Calculations on the (11-20) surface of Ir2BiO6 (P-31m) (10.6 Å film) with HSE06 (remark: not the ground state) yield a maximum site-projected spin moment of 0.767 Bohr magnetons. Calculations on a neutral Fe-on-Al antisite defect in FeAlF₆ (iron aluminum fluoride) (P3̄1c) (48 atoms/cell) with HSE06 yield a maximum site-projected spin moment of 4.299 Bohr magnetons. With PBEsol, we obtain for LiErS₂ (lithium erbium sulfide) (R3̄m) a maximum site-projected spin moment of 2.761 Bohr magnetons. With PBEsol, we obtain for ZnIn₂VO₆ (zinc indium vanadium oxide) (P1) a maximum site-projected spin moment of 0.769 Bohr magnetons.